Calculated properties

Task: estimate the r2SCAN+U result for LaMnRhO4 (space group #2).
Answer: density 6.79 g/cm³ and energy above competing phases 82 meV/atom

Task: estimate the r2SCAN with independent particles and HSE06's gap, where absorption reaches 1 per μm result for K2SnO3 (space group #62) (gap: HSE06, wavelength: 589, thickness: 500).
Answer: photon energy at which absorption reaches 1 per μm 4.12 eV

Q: What does r2SCAN+rVV10 give for Ba2AuBi (space group #225)?
A: The density is 7.97 g/cm³, the energy above competing phases is 24 meV/atom and the cohesive energy is 3.73 eV/atom.

Task: estimate the r2SCAN meta-GGA result for Ir2O3F (space group #38).
Answer: volume 11 Å³/atom

Q: What does r2SCAN meta-GGA give for HfWO4 (space group P-1)?
A: The net magnetic moment is 0.0 μB/atom.

Task: estimate the r2SCAN+rVV10 result for Pd2SnBi2 (space group #164).
Answer: volume 24 Å³/atom

Q: What does r2SCAN meta-GGA give for LaTiVN4 (space group #14)?
A: The formation energy is -1.5 eV/atom.

Q: What does r2SCAN+rVV10 give for the (20-1) surface of monoclinic NbTe2 (space group C2/m)?
A: The work function is 5.0 eV.

Q: What does r2SCAN+rVV10 give for Y2TaPdS6 (space group #11)?
A: The volume is 18 Å³/atom.

Q: What does DFT (HSE06) give for NiSnO3 (space group #148) (start: HSE06)?
A: The band gap of the HSE06 run from which G0W0 starts is 3.39 eV.

Task: estimate the r2SCAN meta-GGA result for WFe3C (space group #123) (remark: the magnetic order is undecided).
Answer: largest atomic moment 2.89 μB, magnetisation 0.00 T, size of the spin polarisation at Fermi level 0.00 % and lead of parallel spins over the best other order -3 meV per magnetic atom

Task: estimate the r2SCAN meta-GGA result for Li2Pd5Te (space group #139).
Answer: net magnetic moment 0.0 μB/atom

Task: estimate the r2SCAN+DMFT at 600 K with J = 0.4 eV and a fixed double counting result for V4MnCo3 (space group #229) (j: 0.4, double counting: fixed, bands: r2scan, kelvin: 600).
Answer: magnetic ions' share of the states at the poorer edge of the gap by DMFT, taken as 0 if there is no gap or a wide band sets it 0.00 %

Task: estimate the r2SCAN+rVV10 result for CaSn2 (space group #186).
Answer: net magnetic moment 0.0 μB/atom

Q: What does HSE06 hybrid DFT give for CrTc2O2F7 (space group C2/c)?
A: The calculated band gap is 2.3 eV.

Task: estimate the r2SCAN meta-GGA result for CaCdSe2 (space group #10).
Answer: net magnetic moment 0.0 μB/atom

Task: estimate the r2SCAN meta-GGA result for InVO4 (space group #30).
Answer: bulk modulus 145 GPa
When InVO4 (CrVO4-type, Cmcm) is measured, the bulk modulus is 69 GPa.

Task: estimate the r2SCAN+rVV10 result for AlSnTaO6 (space group #60).
Answer: formation energy -2.8 eV/atom

Q: What does r2SCAN meta-GGA give for La4FeCo2NiSi4 (space group P-42m)?
A: The net magnetic moment is 0.1 μB/atom.

Q: What does r2SCAN+rVV10 give for IrPtSnSiSb (space group #4)?
A: The formation energy is -0.5 eV/atom.

Q: What does r2SCAN meta-GGA give for WFe2P (space group I-42m)?
A: The largest atomic moment is 2.66 μB, the magnetisation is 1.12 T, the size of the spin polarisation at Fermi level is 25 % and the lead of parallel spins over the best other order is 35.7 meV per magnetic atom.

Q: What does r2SCAN+U give for the (100) surface of CrMo2F9 (space group Cmcm)?
A: The surface energy is 0.8 J/m2.

Task: estimate the r2SCAN+U result for Fe2Ti8O19 (space group #2).
Answer: net magnetic moment 0.0 μB/atom

Task: estimate the r2SCAN+U result for ZnFe2V3O11 (space group #2).
Answer: volume 12 Å³/atom

Task: estimate the r2SCAN+rVV10 result for Sn2GeAs4 (space group #12) (no spin).
Answer: volume 28 Å³/atom

Task: estimate the r2SCAN+rVV10 result for Sc(AsF6)F2 (space group P212121).
Answer: calculated band gap 5.9 eV

Q: What does PBEsol+DMFT at 600 K give for LiMg2Ti4VN8 (space group #115) (double counting: following, bands: pbesol, kelvin: 600)?
A: The magnetic ions' share of the states at the poorer edge of the gap by DMFT, taken as 0 if there is no gap or a wide band sets it is 0.00 %.

Task: estimate the HSE06 hybrid DFT result for Ca2Sb2O7 (space group #152).
Answer: calculated least direct gap 3.56 eV

Task: estimate the r2SCAN+U result for Ca2CoAlO5 (space group #46).
Answer: bulk modulus 139 GPa

Task: estimate the r2SCAN meta-GGA result for Sr5GeAs2 (space group #82).
Answer: density 3.98 g/cm³, energy above competing phases 72 meV/atom, cohesive energy 3.34 eV/atom and states at Fermi level 0.06 per eV per atom

Q: What does r2SCAN+rVV10 give for Sb2SiS6 (space group P-4)?
A: The formation energy is -0.4 eV/atom.

Task: estimate the r2SCAN meta-GGA result for a (110)-oriented AgCuGa2Se4 surface (space group #82) (remark: perhaps lowered by a distortion).
Answer: surface energy 0.7 J/m2